DFT results

- clean ruthenium (0001) surface, reaction Ru(tmm)(CO)3 → Ru(tmm)(CO)3* (between the inhibitors; Ru(tmm)(CO)3 = tricarbonyl(trimethylenemethane)ruthenium) at a full inhibitor layer of ethanol (bound by EtOH → C2H5O* + ½ H2; 5.7 per nm²), less one molecule per cell,, 1.57 nm² supercell: r2SCAN+rVV10 (remark: not checked against measurements; the inhibitors move aside, over an unknown barrier) reaction energy with the products still adsorbed, referenced to the separated reactants -2.08 eV
- hydrolytic cleavage of the Si-Si bond of SiH₂(OH)-Si(SiH₃)₃ in liquid water (cluster model for Si), adduct-free direct route in pure H₂O, 3 explicit waters in addition to the reactants: r2SCAN-D4/SMD//B3LYP-D4 (remark: this method missed its lab check; the change with temperature is unreliable) log10(k_Eyring/s⁻¹) per bond at 80 °C in pure water 1.4, log10(k_Eyring/s⁻¹) per bond at 160 °C in pure water 2.3
- adsorbate-free Mo(110), F atom (in F4W; bonded to W, and to Mo of the surface; one of 3 alike) of the adsorbed product of the step WF5* → WF4* + F* (earlier: WF6 dissociates at its bond to F), surface coverage 0.89 nm⁻²: r2SCAN ΔSCF on r2SCAN+rVV10 geometries (remark: its lab check passed, but had no case like this; the product may have lower forms) binding energy of the F 1s photoemission line (zero at the Fermi level, calibrated using one measured line) 684.85 eV
- PF3 adsorbed on Rh(111) precovered with 6.0 N per nm², 1.01 nm² cell: rev-vdW-DF2 (remark: this method missed its lab check on clean surfaces; the layer rearranges into a lower form than its reference) energy of adsorption (negative = exothermic) -1.71 eV, E_ads − E_ads(clean surface), positive if weaker 0.11 eV
- F–Nb pair (neutral atoms, isolated), lowest state found, referenced to the free atoms: scalar-relativistic MP2 (remark: not checked against measurements) pair potential V(r) at r = 0.3 Å 2895.6 eV, pair potential V(r) at r = 0.35 Å 1966.7 eV, pair potential V(r) at r = 0.4 Å 1387.6 eV, pair potential V(r) at r = 0.45 Å 1011.5 eV, pair potential V(r) at r = 0.5 Å 753.9 eV, pair potential V(r) at r = 0.6 Å 423.7 eV
- a stack of monoclinic HfO2(010) between Mo(110) electrodes, interface 1: r2SCAN meta-GGA (remark: one small model of the interface) metal gate/oxide interface bond density for Mo-Hf bonds 5.6 per nm², average Mo-Hf bond length at the electrode/oxide interface, from electrode to oxide 3.26 angstrom, metal gate/oxide interface bond density for Mo-O bonds 14.0 per nm², average Mo-O bond length at the electrode/oxide interface, from electrode to oxide 2.18 angstrom
- Cu in Fm3̄m, suspended 0.99 nm diameter [111]-oriented nanowire, periodic cell of 42 atoms, current parallel to the wire at 300 K, weighted by atomic-sphere projections: r2SCAN meta-GGA ballistic conductance projected onto the under-coordinated atoms, normalised to the total 71.0 %
- aqueous reaction of HF with Si(NH₂)₂F–NHSiH₃ (a molecular model of silicon nitride) to cleave the Si–N linkage, 3 extra explicit H2O, [etchant] = 1 M, associative alternative to the lowest pathway found: r2SCAN-D4/SMD//B3LYP-D4 (remark: this method missed its lab check; ωB97M-V's Si-N barriers are far below those from measured etch rates) Gibbs energy of activation at 25 °C taken as the largest increase from the reactants or any preceding minimum 66.1 kJ mol⁻¹
- the aqueous reaction H3PO4 + Nb(O)(OH)2(NHNb(O)(OH)2) → P(O)(OH)2(ONb(O)(OH)2) + Nb(O)(OH)2(NH2), undissociated molecules at 1 mol/L in pure water, no explicit solvent: LC-ωPBE-D3(BJ)/SMD//B3LYP-D4 (remark: checked against only a few measurements) ΔrG(25 °C) -73.7 kJ mol⁻¹
- amorphous 2:1:1 indium-gallium-zinc oxide, O atom (bonded to 2 In and 1 Ga; 3.78 Å from the defect) at an O vacancy (charge +2; the missing O was bonded to 2 In and 1 Ga; nearest metals In at 2.2 Å, Ga at 2.7 Å, Zn at 2.7 Å, In at 2.7 Å and Zn at 3.0 Å): HSE06 on r2SCAN geometries (remark: such values missed their lab check; a learned potential made the glass) ¹⁷O QCC (C_Q) 6.36 MHz
- AlH2Cp adsorbed on Al/Co-terminated CoAl(110): rev-vdW-DF2 (remark: this method missed its lab check on binding energies) harmonic free energy of adsorption at 10 Pa and 200 °C -2.43 eV, harmonic free energy of adsorption at 10 Pa and 300 °C -2.12 eV, harmonic free energy of adsorption at 10 Pa and 400 °C -1.81 eV
- amorphous 3:1:2 indium-gallium-zinc oxide, O atom (bonded to 1 In and 2 Zn; 3.84 Å from the defect) at interstitial H (charge -1; as a hydroxyl; nearest metals Zn at 2.2 Å, In at 2.5 Å, In at 2.7 Å, Ga at 3.3 Å and Ga at 3.3 Å): r2SCAN meta-GGA (remark: not checked against measurements; a learned potential made the glass; the structure isn't a minimum in HSE06; it may ionize in a larger cell; metals trap two of the electrons, and in HSE06 such forms are almost never as stable as charge +1; includes a lasting rearrangement of the glass; without the cell's charged background, about 0.2 eV higher per unit of positive charge; with the core hole its sign may differ) initial-state chemical shift of the O 1s binding energy from its mean in the defect-free film -0.18 eV, initial-state chemical shift of the O 1s XPS binding energy from the same atom's defect-free value 0.28 eV